Simulation summary

- monoclinic C2Cl5N [P21/m]: r2SCAN+rVV10 mass per unit volume 1.97 g cm⁻³, signed distance to the hull of all other phases (positive above) 184 meV/atom, cohesive energy 3.42 eV per atom
- Ti4NbMoAl2 [I4/mmm]: r²SCAN mass per unit volume 5.55 g cm⁻³, cohesive energy 5.04 eV per atom, total density of states (TDOS) at EF 0.99 per eV per atom
- trigonal Pd3Sb2Sn7 [P-3m1]: r²SCAN mass per unit volume 7.86 g cm⁻³, signed distance to the hull of all other phases (positive above) 35 meV/atom, cohesive energy 3.57 eV per atom, total density of states (TDOS) at EF 0.41 per eV per atom
- orthorhombic AuCsO [Cmcm]: r2SCAN+rVV10 mass per unit volume 6.58 g cm⁻³, signed distance to the hull of all other phases (positive above) 56 meV/atom, cohesive energy 3.38 eV per atom; vs measured: AuCsO (tetragonal, KAgO type, I-4): density = 7.21 g/cm³ (X-ray)
- rhombohedral Ac2MnO6Pd [R-3]: r2SCAN+U mass per unit volume 9.04 g cm⁻³
- tetragonal FNaO4Yb4 [I4/m]: r²SCAN mass per unit volume 9.59 g cm⁻³, cohesive energy 5.17 eV per atom, total density of states (TDOS) at EF 0.254 per eV per atom
- rhombohedral DyKO2 [R-3m]: HSE mass per unit volume 6.04 g cm⁻³, signed distance to the hull of all other phases (positive above) -137 meV/atom; vs measured: density = 6.01 g/cm³ (α-NaFeO2 type, X-ray density)
- hollandite KO8Ru4: r²SCAN mass per unit volume 6.17 g cm⁻³, signed distance to the hull of all other phases (positive above) -8 meV/atom, cohesive energy 5.01 eV per atom, total density of states (TDOS) at EF 0.30 per eV per atom
- rock-salt ZrN [Fm-3m]: r²SCAN mass per unit volume 7.25 g cm⁻³, cohesive energy 7.18 eV per atom, total density of states (TDOS) at EF 0.325 per eV per atom; vs measured: density = 7.32 g/cm³ (theoretical density), cohesive energy = 7.48 eV per atom (NaCl type)
- trigonal Br6Na2Pt [P-31m]: r2SCAN+rVV10 mass per unit volume 4.87 g cm⁻³, signed distance to the hull of all other phases (positive above) 121 meV/atom, cohesive energy 2.79 eV per atom
- B19 PdTi: GGA-PBE mass per unit volume 8.14 g cm⁻³, signed distance to the hull of all other phases (positive above) 3 meV/atom, cohesive energy 5.04 eV per atom, total density of states (TDOS) at EF 1.17 per eV per atom
- monoclinic I6Nb3Se [Cm]: r2SCAN+rVV10 mass per unit volume 5.98 g cm⁻³, cohesive energy 3.86 eV per atom
- orthorhombic BaF4V [Cmc21]: r2SCAN+U mass per unit volume 4.72 g cm⁻³, signed distance to the hull of all other phases (positive above) -9 meV/atom
- tetragonal As2SnTh [P4/mmm]: GGA-PBE mass per unit volume 7.63 g cm⁻³, signed distance to the hull of all other phases (positive above) 128 meV/atom, cohesive energy 4.53 eV per atom, total density of states (TDOS) at EF 0.45 per eV per atom
- trigonal EuN4Nb2V [P-3m1]: r²SCAN mass per unit volume 8.22 g cm⁻³, signed distance to the hull of all other phases (positive above) 119 meV/atom, cohesive energy 6.12 eV per atom, total density of states (TDOS) at EF 0.48 per eV per atom
- zircon-type GdO4V: GGA-PBE mass per unit volume 5.36 g cm⁻³, signed distance to the hull of all other phases (positive above) -209 meV/atom, cohesive energy 6.61 eV per atom; vs measured: density = 5.47 g/cm³ (single crystal)